Formula, Case, Functional, Remark, ¹⁷O quadrupole coupling C_Q (eQV_zz/h) [MHz], Electric field gradient asymmetry parameter
amorphous InGaZnO_x (In/Ga/Zn molar ratio 4/1/1), "O atom (bonded to 2 In and 1 Ga at 1.80 to 2.11 Å), quenched sample no. 5, free of defects", r²SCAN, such values missed their lab check; a learned potential made the glass, 5.45, 0.32